Y on Al's site in a stack of amorphous Al2O3 between Ru(0001) electrodes, 2.4 Å from the outermost electrode layer at interface 1, site with 3 O + 2 Ru nearest neighbours, areal density 10.5×10¹³ cm⁻²
functional: r2SCAN
remark: one site in one model
number of Bader electrons that the electrode gains from the defect: 0.05
length of the Y atom's shortest bond, to O: 2.060 Å
Bader charge of the Y atom: 2.02 e

F interstitial in a stack of amorphous Ta2O5 between two TiN(001) electrodes with 5.2 more O per nm², interface #1, 2.0 Å from the electrode's outermost atomic layer, 8.6×10¹³/cm²
functional: HSE06
remark: one site in one model
number of Bader electrons that the electrode gains from the defect: -0.48
Bader charge of the F atom: -0.69 e